We ran HSE06 hybrid DFT on Ru3AgCu4 (Cm, no. 8) and found that its theoretical bandgap energy is 0.00 eV.
We ran r2SCAN+D3(BJ)-ATM on C22H32O4 (P-1, no. 2) and found that its formation energy from the elements is -0.20 eV per atom.
We ran DFT-LDA on HfV5 (P2/m) (on the lattice of TiV5) and found that its average DOS within approximately ±0.2 eV of the Fermi level is 1.635 states/eV per atom.
We ran DFT (PBEsol) on In3Ga3Sb2As4 (P3m1, no. 156) and found that its B0 is 53 GPa.
When Ra2SH2 (I4/mmm) is calculated with PET-MAD-S 1.6 (machine-learned potential), the lowest optical phonon frequency at Γ (imaginary shown as negative) is 50.57 cm⁻¹.
We ran TASK on Ti7As (I4/mmm, no. 139) and found that its average DOS within approximately ±0.2 eV of the Fermi level is 1.008 states/eV per atom.
We ran r2SCAN meta-GGA on CuIn2SbSe2 (I-4m2, no. 119) and found that its volume per atom is 28.0 A^3/atom.
When NbTiMoTe6 (P3m1, no. 156) is calculated with rVV10, the theoretical density is 6.729 g/cm3, the average nearest-neighbor distance ⟨dNN⟩ is 2.806 Å, the lattice parameter a is 3.718 Å, the cell length c is 20.66 Å and the average distance from the Te site to its 3 nearest neighbors is 2.808 Å.
We ran HSE06+D3(BJ) on Hf2Ti2SnS10 (C2/m, no. 12) (under an applied pressure of 6 GPa) and found that its theoretical bandgap energy is 0.63 eV.
We ran HSE12 on Ru2PtAl3 (P4/mmm, no. 123) (under an applied pressure of 5 GPa) and found that its average DOS within approximately ±0.2 eV of the Fermi level is 0.171 states/eV per atom.
When Z-phase TaCrN is calculated with HSE06 hybrid DFT, the theoretical bandgap energy is 0.00 eV.
When 14H-SiC (P3m1, no. 156) is calculated with PET-OMat-S (machine-learned potential), the formation energy from the elements is -0.26 eV per atom. When SiC (cubic, beta, F-43m) is measured, the formation enthalpy is -65.3 kJ/mol (298.15 K).
When COS (R3m, no. 160) is calculated with vdW-DF2, the formation energy from the elements is -0.80 eV per atom.
When SrSc2S3O (Cmc21) (+2.25% biaxial strain in the (001) plane, other dimensions held) is calculated with DFT (PBEsol), the strain-induced change in total energy is 8.151 meV atom⁻¹ and the average in-plane stress (tensile positive) is 2.917 GPa.
We ran SG4 on HfScCu2Si2 (P2_1/m, no. 11) (biaxially strained by +2.4% in the (100) plane, cell otherwise fixed) and found that its average DOS within approximately ±0.4 eV of the Fermi level is 0.453 states/eV per atom.
When In5N4P (R3m, no. 160) is calculated with MACE-MPA-0 (machine-learned potential), the formation energy from the elements is 0.08 eV per atom.